Simulation summary

- dissociation of adsorbed SiH2Cl2 into SiHCl2* and H* on Si-terminated TaSi2(10-12): rev-vdW-DF2 Si-H distance in the transition state (breaking bond) 2.03 Å, magnitude of the transition state's imaginary frequency (rigid slab) 453 cm-1, net Bader charge on the adsorbate in the transition state -0.78 e, zero-point correction to the forward barrier -0.05 eV
- the reaction SiH4* + Cl* → SiH3* + HCl* on Ni-terminated δ-Ni2Si(100) (axes b < a < c): rev-vdW-DF2 Si-H distance in the transition state (breaking bond) 3.00 Å, H-Cl distance in the transition state (forming bond) 1.44 Å, magnitude of the transition state's imaginary frequency (rigid slab) 62 cm-1, net Bader charge on the adsorbate in the transition state 0.00 e, zero-point correction to the forward barrier -0.08 eV
- SiH3Cl_ad → SiH2Cl_ad + H_ad on TiSi2(021) (C49 phase, Si termination, axes b > c > a): rev-vdW-DF2 (remark: the saddle has no imaginary mode on a rigid slab) Si-H distance in the transition state (breaking bond) 1.75 Å, net Bader charge on the adsorbate in the transition state -0.45 e, zero-point correction to the forward barrier -0.06 eV
- reaction SiH4* → SiH3* + H* on Si-terminated ZrSi2(021) (axes c < a < b): rev-vdW-DF2 (remark: DFT didn't follow the whole path) Si-H distance in the transition state (breaking bond) 1.54 Å, magnitude of the transition state's imaginary frequency (rigid slab) 79 cm-1, net Bader charge on the adsorbate in the transition state -0.13 e, zero-point correction to the forward barrier -0.02 eV
- decomposition of adsorbed cyclo[CH(SiH)CHCHCHCH] to adsorbed cyclo[CH(Si)CHCHCHCH] and adsorbed H on Si-terminated tetragonal MoSi2(112): rev-vdW-DF2 (remark: the surface itself rearranges; the barrier may be too low, as DFT didn't follow the whole path) Si-H distance in the transition state (breaking bond) 2.41 Å, magnitude of the transition state's imaginary frequency (rigid slab) 220 cm-1, net Bader charge on the adsorbate in the transition state -1.65 e, zero-point correction to the forward barrier -0.04 eV
- SiH* + * → H* + Si* on Rh(211), with * a surface site: rev-vdW-DF2 Si-H distance in the transition state (breaking bond) 2.02 Å, magnitude of the transition state's imaginary frequency (rigid slab) 297 cm-1, net Bader charge on the adsorbate in the transition state 0.64 e, zero-point correction to the forward barrier -0.06 eV
- reaction SiH* → H* + Si* on Ru/Si-terminated CsCl-type RuSi(110): rev-vdW-DF2 Si-H distance in the transition state (breaking bond) 2.82 Å, magnitude of the transition state's imaginary frequency (rigid slab) 202 cm-1, net Bader charge on the adsorbate in the transition state 0.35 e, zero-point correction to the forward barrier -0.08 eV
- dissociation of adsorbed Si3H8 into SiH3SiH2SiH2* and H* on Si-terminated Mo3Si(110): rev-vdW-DF2 (remark: it probably has a faster way to split) Si-H distance in the transition state (breaking bond) 2.36 Å, magnitude of the transition state's imaginary frequency (rigid slab) 440 cm-1, net Bader charge on the adsorbate in the transition state -0.58 e, zero-point correction to the forward barrier -0.06 eV
- dissociation of adsorbed SiHOC(CH3)(CHC(CH3)(O)) into adsorbed SiOC(CH3)(CHC(CH3)(O)) and an adsorbed H atom on the Ni/Si-terminated (111) surface of NiSi: rev-vdW-DF2 (remark: the saddle has no imaginary mode on a rigid slab; the saddle is mainly another motion than the bond's breaking) Si-H distance in the transition state (breaking bond) 1.52 Å, net Bader charge on the adsorbate in the transition state -2.28 e, zero-point correction to the forward barrier -0.04 eV
- dissociation of adsorbed SiHCH3 into SiCH3* and H* on Si-terminated NiSi2(111): rev-vdW-DF2 Si-H distance in the transition state (breaking bond) 2.05 Å, magnitude of the transition state's imaginary frequency (rigid slab) 705 cm-1, net Bader charge on the adsorbate in the transition state -0.12 e, zero-point correction to the forward barrier -0.09 eV
- dissociation of adsorbed SiHCl into SiCl* and H* on Si-terminated CoSi2(111): rev-vdW-DF2 Si-H distance in the transition state (breaking bond) 1.97 Å, magnitude of the transition state's imaginary frequency (rigid slab) 952 cm-1, net Bader charge on the adsorbate in the transition state -0.25 e, zero-point correction to the forward barrier -0.10 eV
- dissociation of SiH2I2* into SiHI2* and H* on the Si-terminated TiSi(210) surface (lattice parameters b < c < a): rev-vdW-DF2 (remark: it probably has a faster way to split) Si-H distance in the transition state (breaking bond) 1.98 Å, magnitude of the transition state's imaginary frequency (rigid slab) 502 cm-1, net Bader charge on the adsorbate in the transition state -0.93 e, zero-point correction to the forward barrier -0.08 eV
- decomposition of chemisorbed or physisorbed SiH3I to surface-bound SiH2I and H on Co/Si-terminated CoSi(100): rev-vdW-DF2 (remark: it probably has a faster way to split) Si-H distance in the transition state (breaking bond) 2.56 Å, magnitude of the transition state's imaginary frequency (rigid slab) 355 cm-1, net Bader charge on the adsorbate in the transition state -0.20 e, zero-point correction to the forward barrier -0.07 eV
- surface reaction SiHN(CH3)2* → SiN(CH3)2* + H* on the Si-terminated MnP-type RhSi(011) surface (axes b < a < c): rev-vdW-DF2 Si-H distance in the transition state (breaking bond) 2.04 Å, magnitude of the transition state's imaginary frequency (rigid slab) 98 cm-1, net Bader charge on the adsorbate in the transition state 0.21 e, zero-point correction to the forward barrier -0.07 eV
- cleavage of hydrogen from surface-bound SiH2Cl, with SiHCl and H both staying adsorbed, on tetragonal WSi2(112) terminated by silicon: rev-vdW-DF2 Si-H distance in the transition state (breaking bond) 1.62 Å, magnitude of the transition state's imaginary frequency (rigid slab) 72 cm-1, net Bader charge on the adsorbate in the transition state -0.21 e, zero-point correction to the forward barrier -0.06 eV
- dissociation of SiH2Cl2* into SiHCl2* and H* on the Si-terminated HfSi(210) surface (lattice parameters b < c < a): rev-vdW-DF2 (remark: it probably has a faster way to split) Si-H distance in the transition state (breaking bond) 1.95 Å, magnitude of the transition state's imaginary frequency (rigid slab) 352 cm-1, net Bader charge on the adsorbate in the transition state -1.08 e, zero-point correction to the forward barrier -0.08 eV
- decomposition of surface-bound SiH2Br to surface-bound SiHBr and hydrogen adatom on Mo(110): rev-vdW-DF2 Si-H distance in the transition state (breaking bond) 1.85 Å, magnitude of the transition state's imaginary frequency (rigid slab) 393 cm-1, net Bader charge on the adsorbate in the transition state -0.63 e, zero-point correction to the forward barrier -0.08 eV
- SiHF2(ads) → SiF2(ads) + H(ads) on Si-terminated IrSi(011) (axes b < a < c): rev-vdW-DF2 (remark: the barrier may be far too high, as the path may not begin at the reactant's lowest pose) Si-H distance in the transition state (breaking bond) 1.90 Å, magnitude of the transition state's imaginary frequency (rigid slab) 58 cm-1, net Bader charge on the adsorbate in the transition state 0.00 e, zero-point correction to the forward barrier 0.00 eV
- decomposition of surface-bound SiH2CH3 to surface-bound SiHCH3 and hydrogen adatom on Ru(0001): rev-vdW-DF2 Si-H distance in the transition state (breaking bond) 2.25 Å, magnitude of the transition state's imaginary frequency (rigid slab) 314 cm-1, net Bader charge on the adsorbate in the transition state 0.30 e, zero-point correction to the forward barrier -0.02 eV